Simulation summary

Compound & System & Theory & Remark & Result \\
\hline
amorphous ternary oxide containing gallium and zinc in a mole ratio of 1 to 2 & O atom (bonded to 1 Ga and 3 Zn; to 1 Ga and 2 Zn without the defect; 2.46 Å from the defect) at interstitial H (charge -1; as H on metal; nearest metals Zn at 1.7 Å, Ga at 1.8 Å, Ga at 2.7 Å, Zn at 2.8 Å and Zn at 3.0 Å) & LAK on r2SCAN geometries & such values missed their lab check; a learned potential made the glass; usually not the lowest form at this charge; includes a lasting rearrangement of the glass & ¹⁷O quadrupolar coupling constant C_Q 2.79 MHz \\
scandium-doped HfO$_2$, antipolar orthorhombic phase (Pbca), 6.25% of cation sites doped, 1.56% of oxygen sites vacant as compensation & clamped to the polar phase's (111) plane at -2% biaxial strain, in its own lowest orientation, one quasi-random Hf30Sc2O63 cell & DFT (r2SCAN) & not checked against measurements & energy relative to the polar orthorhombic Pca2_1 film -21.6 meV per formula unit \\